First-principles data

When gaseous CoOF⁺ (quartet, cation of: fluorooxocobalt) is calculated with ωB97X-D3(BJ) (remark: a ground state's spin is unsure), the zero-point energy is 0.103 eV. When one H2 molecule in glassy Ta2O5 (at one supercell's bottleneck, ringed by 8 Ta and 8 O atoms and centred 1.5 Å from the nearest atom of the empty host, with a closest H–O contact of 1.86 Å) is calculated with transition-state theory on r2SCAN+rVV10 (remark: not checked against measurements; a learned potential made the glass; bonds of the glass change; a lower path may be missing; the top is approximate, as no saddle converged; uncertain by an order of magnitude or more; a real film may be far more permeable), the log10 of the permeability in mol/(m s Pa) (that cell's, dilute gas, 25 °C) is -33.8, the log10 of the permeability in mol/(m s Pa) (that cell's, dilute gas, 200 °C) is -26.4 and the log10 of the permeability in mol/(m s Pa) (that cell's, dilute gas, 400 °C) is -22.6. We ran r²SCAN on an O atom (bonded to 2 In and 1 Ga; 3.06 Å from the defect) at an O vacancy holding one H (charge -1; as H on metal; the missing O was bonded to 4 In; nearest metals Ga at 1.7 Å, In at 1.7 Å, In at 1.8 Å, In at 3.2 Å and Zn at 3.6 Å) in In-Ga-Zn oxide (amorphous, 4:1:1 metal atomic ratio) (remark: such values missed their lab check; a learned potential made the glass; it may ionize in a larger cell; metals trap two of the electrons, and in HSE06 such forms are almost never as stable as charge +1; the sign means little, as η is near 1) and found that its quadrupole coupling C_Q of ¹⁷O is -3.48 MHz and its field-gradient asymmetry η is 0.95. We ran RPBE ΔSCF on r2SCAN+rVV10 geometries on an O atom (bonded to C, and to Mo of the surface) of intact adsorbed tricarbonyl(2,3-dimethylbutadiene)ruthenium on bare Mo(110) surface (adsorption density 0.89 nm⁻²) (remark: not checked against measurements; at best metastable, as a reacted form is lower) and found that its core-level O 1s binding-energy shift (relative to O bonded to C in gaseous Ru(dmbd)(CO)3, after adding the adsorbate-free surface's work function) is -3.77 eV. When the gas-phase dissociation SiMe2(NH2)2⁺ → SiMe(NH2)2 + CH3⁺ is calculated with ωB97M-V//ωB97X-D3(BJ) (remark: not checked against measurements), the dissociation energy at 0 K is 5.29 eV. We ran RPBE ΔSCF on r2SCAN+rVV10 geometries on a Cl atom (bonded to Mo, and to 2 Ru of the surface) of intact adsorbed MoCl5 on (2×2)-O_hcp/Ru(0001) at θ_O = 0.25 (adsorption density 0.99 nm⁻²) (remark: not checked against measurements; at best metastable, as a reacted form is lower) and found that its core-level Cl 2p3/2 binding-energy shift (relative to Cl bonded to H in gaseous HCl, after adding the adsorbate-free surface's work function) is -3.60 eV. When adsorbed SiH4 on a fluorinated α-Al2O3 (0001) surface carrying 15.3 bridging F atoms per nm² (not dissociated, surface concentration 0.73E14 cm-2) is calculated with RPBE-D3//r2SCAN+rVV10 (remark: not checked against measurements), the adsorption energy (negative if bound) is -0.19 eV. When a Si atom (in Cl5Si2; bonded to 2 Cl and Si, and to Co of the surface) of reacted Si2Cl6 (split into Cl5Si2 (on Co) and Cl (on Co and Si)) on (111)-oriented CoSi2 with a bare surface ending in the atomic planes Si, Co, Si (adsorption density 0.91 nm⁻²) is calculated with RPBE ΔSCF on r2SCAN+rVV10 geometries (remark: its lab check passed, but had no case like this; other products may be lower), the core-level Si 2p3/2 binding energy (from the Fermi level, calibrated to one measured line) is 100.68 eV and the core-level Si 2p3/2 binding-energy shift (relative to the substrate's own line) is 1.18 eV. When the P vacancy in zinc-blende AlP (space group F-43m) (charge state +3, free-carrier scattering neglected, defect concentration 1 × 10²⁰ cm⁻³) is calculated with r2SCAN + T-matrix and Boltzmann transport (remark: this method missed its lab check on dopants that give free carriers; the defect's scattering is probably a little low; a lower structure may have been missed; this charge state may not be the stable one), the reduction of the lattice thermal conductivity at 300 K is 66 % and the added thermal resistivity at 300 K is 18 m K/kW. We ran r2SCAN+rVV10 on a shorted thin-film capacitor of wurtzite-structured Zn0.67Mg0.33O(0001) with N-terminated TaN(111) as top and bottom electrodes (8-cation-layer film, minority cations ordered in zigzag chains, rocksalt TaN electrodes strained to the film lattice, monodomain with sharp interfaces, at the contact where P points away from the electrode) (remark: not checked against measurements; an electrode reconstructed) and found that its distance from the film's outermost cations to the electrode's first plane is 2.86 Å, its buckling of the electrode's first plane is 0.01 Å, its Bader charge of the nearer half of the electrode is 2.51 e/nm², its mean Bader charge of the film's outermost O is -1.37 e and its greatest height of the film's O beyond its outermost cations is 0.57 Å. We ran r2SCAN with HSE06 band edges on Zr on Ge's site in zinc-blende GeSi (space group F-43m) (with the pure elements as reservoirs) (remark: not checked against measurements) and found that its formation energy with Fermi level in mid gap is 2.16 eV and its most stable charge with Fermi level in mid gap is 0.00 e. We ran LAK on r2SCAN geometries on an O atom (bonded to 2 In and 1 Ga at 1.86 to 2.09 Å) in amorphous InGaZnO4 of low density (4.75 g/cm³) (defect-free, quenched sample 2) (remark: such values missed their lab check; a learned potential made the glass) and found that its quadrupole coupling C_Q of ¹⁷O is 3.94 MHz. We ran LAK ΔSCF on r2SCAN geometries on an In atom (with a share of the trapped electrons; neighbours O at 2.20, 2.24, 2.27 and 2.33 Å; nearest metal Zn at 2.77 Å; 1.72 Å from the defect) at an O vacancy (charge 0; the missing O was bonded to 2 In and 2 Zn; nearest metals Zn at 1.7 Å, In at 1.7 Å, In at 2.3 Å, Zn at 3.0 Å and Ga at 3.5 Å) in In-Ga-Zn oxide (amorphous, 1:1:2 metal atomic ratio) (remark: not checked against measurements; a learned potential made the glass; the structure isn't a minimum in HSE06) and found that its core-level In 3d binding-energy shift (relative to its element's mean in the defect-free film) is -0.12 eV. We ran LAK on r2SCAN geometries on an O atom (bonded to 2 In and 1 Ga; 2.70 Å from the defect) at an O vacancy holding one H (charge +1; as H on metal; the missing O was bonded to 2 In and 2 Zn; nearest metals In at 1.9 Å, Zn at 1.9 Å, In at 2.4 Å, Zn at 2.4 Å and Zn at 3.7 Å) in amorphous In-Ga-Zn oxide (In:Ga:Zn = 2:1:3) (remark: such values missed their lab check; a learned potential made the glass) and found that its quadrupole coupling C_Q of ¹⁷O is 3.64 MHz. We ran r²SCAN on Si• with Ge, O and Si back bonds near the interface of HfO2/SiO2 on Si0.75Ge0.25(001) coherently strained to Si (0.6 Å into the Si0.75Ge0.25 from interface 1, the upper (001) face of Si0.75Ge0.25 against SiO2, total charge 0, reaction: Si-H → bare Si + H on a nearby anion) (remark: one path at one site in one model; the same calculation in HSE06 missed its lab check) and found that its forward barrier is 3.36 eV. We ran RPBE//r2SCAN+rVV10 on the ligand transfer O* + SOCl2 → O-SOCl* + Cl*, which hands Cl to a top Hf atom (originally bonded to 6 O) on pristine monoclinic HfO2(-111) (simulation cell with a 1.31 nm² cross-section parallel to the surface) (remark: not checked against measurements; a higher saddle may lie on the way; the ligand ends on another atom; the saddle covers only a later part of the step) and found that its activation barrier (from the adsorbed state) is 0.13 eV, its transition-state energy (relative to the separated reactants) is 0.27 eV and its overall barrier (largest rise from any state to a later one) is 0.27 eV. We ran ωB97M-V//ωB97X-D3(BJ) on gaseous HfCpBr (name: bromo(cyclopentadienyl)hafnium) (remark: a ground state's spin is unsure; spin-contaminated) and found that its Hf 5d share of the orbital emptied by vertical ionization is 52 %, its Hf 6s share of the orbital emptied by vertical ionization is 42 %, its share of the orbital emptied by vertical ionization that lies outside the free atoms' occupied shells is 4 % and its root-mean-square radius of the orbital emptied by vertical ionization is 1.8 Å. When an ordered monolayer of the thiol C8H18S (R-SH → RS* + H*, R = octyl, H* on a surface anion) on bare (10-10) surface of AlN (surface density 2.59 molecules per nm², 2 in each cell) is calculated with optB88-vdW on rev-vdW-DF2 geometries (remark: this kind of calculation missed its lab check; such changes were mostly too negative), the change in work function on coating (the step in the vacuum level, with no band bending) is -0.72 eV. When the gas-phase reaction SiCl3CH3 → CH3 + SiCl3 is calculated with ωB97M(2)//PBE0-D3(BJ) (remark: not checked against measurements), the reaction enthalpy at 298 K is 401.5 kJ/mol. When stepped Ir(211) with one Ir atom at a depth of 4.6 Å replaced by Br is calculated with RPBE on rescaled rev-vdW-DF2 geometries (remark: the same calculation in rev-vdW-DF2 missed its lab check on pure metals), the substitution energy (Br taken from gaseous HBr minus ½ H2, Ir returned to solid Ir) is 5.38 eV. We ran LAK + defect scattering theory on a Rh-site vacancy (V(Rh)) in cubic Rh1 Si1 (space group P2_13) (remark: not checked against measurements; only the initial slope, as a whole at.% may add far less) and found that its residual resistivity in the dilute limit is 106 μΩ cm per at.%. We ran r²SCAN on the Hf interstitial (Hf(i)) in Si (at the lowest point of the migration energy curve) (remark: this method missed its lab check) and found that its relaxation volume (charge +1, Fermi level at the valence band top) is 13.8 Å³ and its relaxation volume (charge +1, Fermi level at the conduction band bottom) is 11.0 Å³. When gaseous TeF4 (name: tellurium tetrafluoride) is calculated with ωB97M-V//ωB97X-D3(BJ), the F 2p share of the orbital emptied by vertical ionization is 61 %, the Te 5s share of the orbital emptied by vertical ionization is 20 %, the Te 5p share of the orbital emptied by vertical ionization is 16 % and the root-mean-square radius of the orbital emptied by vertical ionization is 1.8 Å. We ran LAK + a wind-force scattering model on the migration of a lattice Si atom into a neighboring V_Si site in tetragonal Pt2 Si1 (space group I4/mmm) (d = 4.08 Å, Δ(x, y, z) = (-0.5, 0.5, -0.5) in fractional coordinates) (remark: the same calculation in r2SCAN missed its lab check; the calculated sign isn't robust; its sign is often wrong in transition metals; the jump passes through an intermediate minimum) and found that its electron-wind coefficient K, the wind's effective charge times the resistivity (negative if pushed along the electron flow) (current along the jump) is 3 μΩ cm. When gas-phase GeCl3⁺ production via e⁻ + GeCl3(NiPr2) → GeCl3⁺ + NiPr2 + 2e⁻ is calculated with PBE0-D3(BJ)//ωB97X-D3(BJ) (remark: not checked against measurements), the thermochemical threshold energy at 0 K is 11.40 eV. We ran DD-PBE0 on a single N-for-O substitution in an amorphous oxide with cation composition In:Ga:Zn = 2:3:1 (O site originally coordinated by two Ga (1.88, 2.02 Å), one Zn (2.12 Å) and one In (2.22 Å)) (remark: a learned potential made the glass; not checked against measurements, and a related check on crystals missed; a single hole may be bound too weakly; one site in one model) and found that its effective correlation energy U is 0.17 eV. We ran transition-state theory on rev-vdW-DF2//r2SCAN+rVV10 on tetrakis(ethylmethylamido)hafnium adsorbed on a full inhibitor layer of ethanol (bound by EtOH → C2H5O* + ½ H2; 4.7 per nm²), less one molecule per cell, on pristine Cu(111) (cell footprint 1.48 nm², gas pressure set to 10 Pa) (remark: not checked against measurements; with estimated vibrations) and found that its log10 of the equilibrium fractional coverage by the intact molecule, ignoring reactions (250 °C) is -9.6. When the Au interstitial (Au(i)) in Ga1 N1 is calculated with HSE06, the distance from the Au atom to its nearest neighbour, N (charge +1) is 1.94 Å and the distance from the Au atom to its nearest neighbour, N (charge 0) is 1.97 Å. We ran HSE06 on r2SCAN+rVV10 geometries on a bilayer van der Waals heterostructure of SnS2 on ZrS2 with parallel AbC AbC stacking (registry given bottom first, anions in caps, strained to a shared lattice constant a) (remark: not checked against measurements) and found that its valence band maximum relative to the vacuum above (at Γ) is -7.119 eV, its share of the valence band maximum on layer 1 from the bottom is 99 %, its share of the valence band maximum on layer 2 from the bottom is 1 %, its conduction band minimum relative to the vacuum above (at M) is -5.193 eV, its share of the conduction band minimum on layer 1 from the bottom is 81 % and its share of the conduction band minimum on layer 2 from the bottom is 19 %. We ran r2SCAN ΔSCF on r2SCAN+rVV10 geometries on a surface O atom (bonded to Si, and to Al of the adsorbate; 0.3 Å below the adsorbate-free surface's top heavy atom) beside the adsorbed product of the step O-H* + AlMe2Cl → O-AlMeCl* + CH4 on α-cristobalite SiO2(101) with 4.9 single silanols per nm² (coverage 0.61 per nm²) (remark: its lab check passed, but had no case like this; the product may have lower forms) and found that its core-level O 1s binding energy (from the vacuum level of the adsorbate-free surface, calibrated to one measured line) is 536.88 eV, its core-level O 1s binding-energy shift (relative to the substrate's own line) is -1.09 eV, its initial-state part of the O 1s shift (relative to the substrate's own line) is -0.99 eV and its final-state (screening) part of the O 1s shift (relative to the substrate's own line) is -0.10 eV. We ran PBE0-D3(BJ) on gaseous POCl3 and found that its dipole moment is 2.46 D, its HOMO energy is -9.48 eV, its calculated HOMO-LUMO gap is 7.48 eV, its zero-point energy is 25.8 kJ/mol, its standard entropy at 298 K is 325 J/(mol K) and its harmonic wavenumber of the strongest infrared band is 594 cm-1. We ran transition-state theory on r2SCAN+rVV10 on Mo(CO)6 adsorbed on a full inhibitor layer of butylamine (bound by BuNH2 → C4H11N*; 1.7 per nm²), less one molecule per cell, on amorphous Si3N4, surface groups: 4.3 NH2/nm² + 4.3 NH/nm² (cell footprint 1.16 nm², gas pressure set to 10 Pa) (remark: not checked against measurements; one patch of a glass that a learned potential made; the slab has a lower form; with estimated vibrations) and found that its log10 of the equilibrium fractional coverage by the intact molecule, ignoring reactions (250 °C) is -7.6.